With MACE-MPA-0 (machine-learned potential), we obtain for potassium sodium silver telluride (KNaAg$_2$Te$_2$) [P$\bar{3}$m1, trigonal] an elastic constant C$_{44}$ of 10.36 GPa, a ν$_H$ of 0.288, a longitudinal sound velocity v$_l$ (polycrystalline) of 2.917 km s⁻¹, an aggregate shear-wave velocity V$_S$ of 1.593 km s⁻¹ and a Debye temperature from elastic constants of 171.7 K.
Calculations on Mn4Pd3Pt [P4/mmm] with PET-OMat-S (machine-learned potential) (remark: not the ground state) yield an elastic constant C$_{44}$ of 80.80 GPa, a ν$_H$ of 0.339, a longitudinal sound velocity v$_l$ (polycrystalline) of 4.199 km s⁻¹, an aggregate shear-wave velocity V$_S$ of 2.072 km s⁻¹ and a Debye temperature from elastic constants of 279.9 K.